Simulation summary

## AlN, Ti–Li defect pair (Ti$_{\mathrm{Al}}$–Li$_{\mathrm{Al}}$), charge +1, spin 1, about C1 symmetry, nucleus: Al with 4 N at 1.86 to 1.89 Å, 1.89 Å from the atom with the most spin
HSE06 results
remark: the ground state is unsure; the isotropic part lacks core polarization
²⁷Al isotropic hyperfine coupling constant: -13.5 MHz
axial part b of the aluminum-27 hyperfine interaction (A∥ = A$_{iso}$ + 2b): 0.50 MHz

## an extra Ti atom in organosilicate glass (SiCOH) with CH2 as a quarter of its bridges, charge +1, mean over cells' lowest sites
r2SCAN results
remark: the glass is a bond-switching model
Bader charge of Ti: 1.83 e
total spin moment M$_{tot}$: 1 Bohr magnetons

## Si$_2$N$_2$O, PKA on the N sublattice, sinoite structure, axes c < b < a, bonded to 3 Si, 200-atom cell at 0 K, kicked about 3° off [010], 26° from pointing at a bonded neighbour, on a line that passes 0.6 Å from the N atom 2.8 Å ahead, one trajectory after a recoil of 27.1 eV
HSE06 on r2SCAN geometries results
remark: not checked against measurements
max. PE over trajectory frames (perfect lattice taken as zero): 20.97 eV

## hexagonal La2O3 [P-3m1], vanadium (V, which isn't a vacancy) on La's site, charge +2, atom: O with 1 V at 1.74 Å and 3 La at 2.48 Å, 1.7 Å from the defect
r2SCAN results
net Bader charge on O in the ground state: -1.17 e
Bader charge difference Δq of O (defective minus pristine crystal): 0.19 e

## hydroxylated (101) face of α-cristobalite SiO$_2$ with 4.9 OH nm⁻² present as single silanols, band of the O-H stretch of hydrogen-bonded OH bonded to Si (one mode per cell) at the reacting site after the step O-SiMe3* + ZrCl4 → O-ZrCl3* + SiMe3Cl (earlier: SiMe3(NMe2) binds at O-H and loses NMe2 as HNMe2), 1.6 nm² cell
PBEsol results
remark: such values missed their lab check in r2SCAN+rVV10; the product may have lower forms
wave number (harmonic): 3432 cm^-1

## Cu$_2$Al$_3$ [P$\bar{3}$m1, #164], free-standing [2$\bar{1}$$\bar{1}$0] nanowire (d = 1.06 nm), 25 atoms per repeat, as Al15Cu10, 300 K, current along the wire
r2SCAN results
remark: not checked against measurements; magnetic here, unlike the bulk, perhaps spuriously; not relaxed again in its lowest spin state; another spin state competes
G$_{ball}$: 7.24 G₀
Sharvin conductance per unit cross section G$_{Sh}$/A: 0.634 ×10¹⁵ S/m²
Sharvin conductance per unit area relative to the bulk value: 1.16
σ/σ$_{bulk}$ (same constant τ): 0.874
proportion of the ballistic conductance G$_{bal}$ in the spin channel with the higher transmission: 53 %

## m-HfO$_2$, Ti–Al defect pair (Ti$_{\mathrm{Hf}}$–Al$_{\mathrm{Hf}}$), charge 0, spin 1/2, about C1 symmetry, nucleus: O with 1 Al at 2.10 Å, 1 Ti at 2.24 Å and 1 Hf at 2.26 Å, with the most spin
PBEsol on HSE06 geometries results
remark: a lower, rearranged state exists
isotropic part of the ¹⁷O hyperfine tensor: -24.7 MHz
electron–nuclear dipolar coupling constant T for ¹⁷O (A∥ = A$_{iso}$ + 2T): -90.9 MHz
¹⁷O quadrupole coupling constant: -8.85 MHz
Voronoi spin population of the atom: 0.634 electrons

## bond scission of adsorbed SiI$_3$OH that gives SiI$_3$* and OH* on the Si-terminated (110) surface of Mo$_5$Si$_3$
RPBE//rev-vdW-DF2 results
remark: an adsorbed state has a lower form, perhaps behind a barrier; the path may rise further; only an estimate, as no saddle converged; the reactant is unbound in this method, so this means little
activation energy from the adsorbed reactant: 0.27 eV

## Ti$_2$N [P4$_2$/mnm, #136], Zn diffusing by the vacancy mechanism, on Ti's site, paired with a vacancy of Ti
PBEsol on r2SCAN geometries results
remark: not checked against measurements
vacancy–solute binding energy, positive for attraction: 0.29 eV

## Ir(111), with a quarter layer of O in fcc hollows (2×2), band of the bend of IrH bonded to 9 Ir (the lower in wavenumber of 2 such; one mode per cell) at the reacting site after the step Pt(MeCp)Me3 → C9H15Pt* + H* (Pt(MeCp)Me3 dissociates at a C-H bond of the ring's methyl), 1.0 nm² cell
PBEsol results
remark: such values missed their lab check in r2SCAN+rVV10; the product may have lower forms
wave number (harmonic): 446 cm^-1

## regular Al-O bond in the near-interface region of Al$_2$O$_3$ on the (001) surface of Ge, 0.9 Å into the amorphous Al2O3 from interface 1, the upper (001) face of Ge against Al2O3, total charge 0, reaction: Al-O + H2O → Al-OH + H-O
r2SCAN+rVV10 results
remark: one path at one site in one model; an end point may not be fully relaxed; the end is hardly a minimum; the climb out of an intermediate well exceeds this barrier; more than one step, with one saddle converged; not checked against measurements
reverse energy barrier: 0.01 eV

## hydroxylated α-Al2O3(0001), with 15.3 bridging OH per nm², reaction O-AlMe(OiPr)* + N2O → O-Al(OMe)(OiPr)* + N2 (oxidant's insertion; following O-H* + AlMe2(OiPr) → O-AlMe(OiPr)* + CH4; the grafted Al is bonded to one O and one OH of the surface), 1.37 nm² cell
transition-state theory on RPBE//r2SCAN+rVV10 results
remark: not checked against measurements
log10 reaction rate (s⁻¹ per free site, from the gas, 1 Torr, 100 °C): -21.6
log10 reaction rate (s⁻¹ per free site, from the gas, 1 Torr, 200 °C): -16.5
log10 reaction rate (s⁻¹ per free site, from the gas, 1 Torr, 300 °C): -13.2
log10 reaction rate (s⁻¹ per free site, from the gas, 1 Torr, 400 °C): -10.8